DFT results

crystal; space group; functional; plasma frequency [eV]; rms Fermi velocity [×10⁵ m/s]; resistivity times mean free path [×10⁻¹⁶ Ω m²]; lowest plasma frequency [eV]; highest plasma frequency [eV]; resistivity times mean free path along best axis [×10⁻¹⁶ Ω m²]
tetragonal Ta3RhIr2; P4/mmm, tetragonal; r2SCAN; 7.14; 6.63; 6.70; 6.73; 7.34; 6.16
tetragonal Y2FeNiC; P4/mmm, tetragonal; r2SCAN; 3.12; 3.52; 19.0; 2.21; 4.41; 10.2
tetragonal Sr2Au3Ga4Sn; P-4m2, tetragonal; r2SCAN; 4.92; 7.43; 15.5; 3.50; 5.49; 12.5
monoclinic Y8PtIn2; C2/m, monoclinic; r2SCAN; 1.76; 1.98; 34.0; 1.65; 1.91; 29.7
SrPt6B2; P6/mmm; r2SCAN; 5.00; 7.44; 15.5; 4.87; 5.25; 15.0
Na4NiCr3Se8; R-3m; r2SCAN; 0.89; 2.36; 160; 0.46; 1.04; 119
orthorhombic ordered BaFe2As0.5P1.5; Amm2, orthorhombic; r2SCAN; 1.18; 3.07; 113; 1.10; 1.23; 99.0
Ba6Rh2PtAu; R3; r2SCAN; 2.29; 3.41; 33.1; 2.03; 2.75; 23.5